Calculated properties

## LaAl2GaO6 in R3
MACE-MPA-0 (machine-learned potential) results
atomic volume: 10.7 Å3/atom

## ZrPtSi2 in Pmn21, orthorhombic
PBE results
atomic volume: 15.9 Å3/atom